Formula	System	Method	Remark	Result
hydroxylated wurtzite ZnO(101̄0) slab with surface densities of 3.0 terminal OH, 3.0 bridging OH and 3.0 H₂O per nm²	Cl atom (bonded to Zn of the surface; accepting 2 H bonds from O) of reacted MoO2Cl2 (split into ClHMoO3 (with OH from the slab, with no bond to the surface) and Cl (on Zn)), surface coverage 0.75 nm⁻²	r²SCAN ΔSCF on r²SCAN+rVV10 geometries	its lab check passed, but had no case like this; other products may be lower	EB(Cl 2p3/2) (adsorbate-free surface E_vac = 0, calibrated to one experimental line) 203.35 eV
amorphous Al2O3 with 7.2 F per nm²	Cl atom (bonded to Si; one of 2 alike) of intact adsorbed SiHCl3, coverage 0.90 per nm²	HSE06 ΔSCF on r²SCAN+rVV10 geometries	its lab check passed, but had no case like this; one small patch, and a learned potential made the glass; the surface is metastable, as it has a lower form; at best metastable, as a reacted form is lower	EB(Cl 2p3/2) (adsorbate-free surface E_vac = 0, calibrated to one experimental line) 206.56 eV
bare (101̄0)-oriented β-Si₃N₄ surface	Cl atom (bonded to B, and to Si of the surface; one of 2 alike) of intact adsorbed BCl3, surface coverage 0.76 nm⁻²	HSE06 ΔSCF on r²SCAN+rVV10 geometries	its lab check passed, but had no case like this; at best metastable, as a reacted form is lower; a bond of the surface opens	EB(Cl 2p3/2) (adsorbate-free surface E_vac = 0, calibrated to one experimental line) 207.09 eV
adsorbate-free CoSi₂(111) cut to expose an intact Si-Co-Si sandwich layer	Cl atom (bonded to Al, and to Si of the surface; one of 2 alike) of intact adsorbed AlMeCl2, surface coverage 0.91 nm⁻²	RPBE ΔSCF on r²SCAN+rVV10 geometries	its lab check passed, but had no case like this; at best metastable, as a reacted form is lower	Cl 2p3/2 binding energy (referenced to the Fermi level, calibrated to one measured line) 199.03 eV
clean Pt(111)	Cl atom (in Cl4W; bonded to W; one of 3 alike) of the adsorbed product of the step WCl5 → WCl4* + Cl*, surface coverage 0.94 nm⁻²	RPBE ΔSCF on r²SCAN+rVV10 geometries	its lab check passed, but had no case like this; the program warned about the relaxation's electronic state; the product may have lower forms	Cl 2p3/2 binding energy (referenced to the Fermi level, calibrated to one measured line) 198.10 eV
clean Nb(110)	Cl atom (bonded to 3 Nb of the surface) of the adsorbed product of the step MoCl5 → MoCl4* + Cl*, surface coverage 0.81 nm⁻²	PBEsol ΔSCF on r²SCAN+rVV10 geometries	its lab check passed, but had no case like this; the product may have lower forms	Cl 2p3/2 binding energy (referenced to the Fermi level, calibrated to one measured line) 199.58 eV
clean Si(100)-p(2×2) with buckled dimers	Cl atom (bonded to Mo, and to Si of the surface) of intact adsorbed MoO2Cl2, surface coverage 0.85 nm⁻²	r²SCAN ΔSCF on r²SCAN+rVV10 geometries	its lab check passed, but had no case like this; at best metastable, as a reacted form is lower	EB(Cl 2p3/2) (adsorbate-free surface E_vac = 0, calibrated to one experimental line) 204.80 eV
amorphous HfO₂ with 6.7 OH groups/nm²	Cl atom (in Cl4Ta; bonded to Ta, and to Hf of the surface) of the adsorbed product of the step O-H* + TaCl5 → O-TaCl4* + HCl, surface coverage 0.84 nm⁻²	HSE06 ΔSCF on r²SCAN+rVV10 geometries	its lab check passed, but had no case like this; one small patch, and a learned potential made the glass; the product may have lower forms	EB(Cl 2p3/2) (adsorbate-free surface E_vac = 0, calibrated to one experimental line) 203.40 eV
clean W(110)	Cl atom (in Cl3Ti; bonded to Ti, and to W of the surface; one of 2 alike) of the adsorbed product of the step TiCl4 → TiCl3* + Cl*, surface coverage 0.88 nm⁻²	PBEsol ΔSCF on r²SCAN+rVV10 geometries	its lab check passed, but had no case like this; the product may have lower forms	Cl 2p3/2 binding energy (referenced to the Fermi level, calibrated to one measured line) 199.01 eV
amorphous SiO2 with 4.1 OH per nm²	Cl atom (in ClP; bonded to P) of the adsorbed product of the step O-H* + O-PCl2* → (O)2PCl* + HCl (earlier: PCl3 binds at O-H and loses Cl as HCl), coverage 0.69 per nm²	PBEsol ΔSCF on r²SCAN+rVV10 geometries	its lab check passed, but had no case like this; one small patch, and a learned potential made the glass; the surface is metastable, as it has a lower form; the product may have lower forms	EB(Cl 2p3/2) (adsorbate-free surface E_vac = 0, calibrated to one experimental line) 205.33 eV
clean Co(0001)	Cl atom (in Cl3OW; bonded to W, and to 2 Co of the surface) of reacted WOCl4 (split into Cl3OW (on Co) and Cl (on Co)), surface coverage 1.19 nm⁻²	PBEsol ΔSCF on r²SCAN+rVV10 geometries	its lab check passed, but had no case like this; other products may be lower	Cl 2p3/2 binding energy (referenced to the Fermi level, calibrated to one measured line) 198.96 eV
clean (111) facet of bixbyite-structured Y₂O₃	Cl atom (in Cl3Hf; bonded to Hf) of reacted HfCl4 (split into Cl3Hf (on O and Y) and Cl (on Y)), surface coverage 0.52 nm⁻²	r²SCAN ΔSCF on r²SCAN+rVV10 geometries	its lab check passed, but had no case like this; other products may be lower	EB(Cl 2p3/2) (adsorbate-free surface E_vac = 0, calibrated to one experimental line) 202.60 eV
AlN(101̄0) with coadsorbed NH₂ and H, one on each first-layer Al and N atom, respectively	Cl atom (bonded to Mo; Cl-Mo 2.31 Å) of intact adsorbed MoO2Cl2, surface coverage 1.08 nm⁻²	r²SCAN ΔSCF on r²SCAN+rVV10 geometries	its lab check passed, but had no case like this	EB(Cl 2p3/2) (adsorbate-free surface E_vac = 0, calibrated to one experimental line) 202.67 eV
Si0.5Ge0.5(100), with OH on each dimer's Si and H on its Ge, on alternate sides of the row	Cl atom (bonded to Hf; one of 4 alike) of intact adsorbed HfCl4, coverage 0.82 per nm²	PBEsol ΔSCF on r²SCAN+rVV10 geometries	its lab check passed, but had no case like this; one random arrangement of the alloy	EB(Cl 2p3/2) (adsorbate-free surface E_vac = 0, calibrated to one experimental line) 204.07 eV
bare Ta(110)	Cl atom (bonded to 3 Ta of the surface; one of 2 alike) of the adsorbed product of the step WCl4* → WCl3* + Cl* (earlier: WCl5 dissociates at its bond to Cl), coverage 0.81 per nm²	RPBE ΔSCF on r²SCAN+rVV10 geometries	its lab check passed, but had no case like this; the product may have lower forms	Cl 2p3/2 binding energy (referenced to the Fermi level, calibrated to one measured line) 199.72 eV
zinc-blende ZnS(110) with one H₂S per top-layer Zn, one third dissociated to SH + H	Cl atom (in Cl4Hf; bonded to Hf, and to Zn of the surface) of reacted HfCl4 (turned into Cl4H2HfS (with H2S from the slab, on S and Zn)), surface coverage 0.82 nm⁻²	PBEsol ΔSCF on r²SCAN+rVV10 geometries	its lab check passed, but had no case like this; the surface is metastable, as it has a lower form; other products may be lower	EB(Cl 2p3/2) (adsorbate-free surface E_vac = 0, calibrated to one experimental line) 203.58 eV
bare NiSi (010) substrate (Pnma axes, b < a, c)	Cl atom (bonded to Ga, and to Si of the surface) of intact adsorbed GaCl3, surface coverage 0.89 nm⁻²	r²SCAN ΔSCF on r²SCAN+rVV10 geometries	its lab check passed, but had no case like this; the thin slab distorts; the surface is metastable, as it has a lower form; partly dissociated, with a bond stretched by over 18%; at best metastable, as a reacted form is lower	Cl 2p3/2 binding energy (referenced to the Fermi level, calibrated to one measured line) 199.15 eV